First-principles data

Crystal & Space group & Case & Functional & Remark & Result \\
\hline
InGaZnO₄ (indium gallium zinc oxide) & P2/m, #10 & osmium on the gallium site, Ga and Zn ordered in rows, charge 0, spin 3/2, about Cs symmetry, nucleus: O with 2 Zn at 1.96 Å, 1 Ga at 2.00 Å and 1 Os at 2.22 Å, 2.22 Å from the atom with the most spin & r²SCAN on HSE06 geometries & - & eQV_zz/h at the ¹⁷O nucleus -1.24 MHz; Voronoi atomic spin population ρ 0.175 electrons \\
a free-standing (110) film of 6 cation layers cut from rutile (P42/mnm) TiO2 & - & 2×1 cell, bare, doped with 1 Ce for Ti per 38 Å² cell, dopants in the middle layers & PBEsol on r²SCAN+rVV10 geometries & not checked against measurements & solution energy (taking up fluorite CeO2 and giving off rutile TiO2) 1.934 eV per Ce; magnitude of the dopant-induced change in the vacuum potential step across the slab 0.42 eV \\